Calculations on a neutral Sb-on-Ti antisite (Sb_Ti) in titanium diantimonide (I4/mcm) (supercell of 24 atoms, under antimony-rich conditions) with r2SCAN yield a formation energy E_f of 1.97 eV.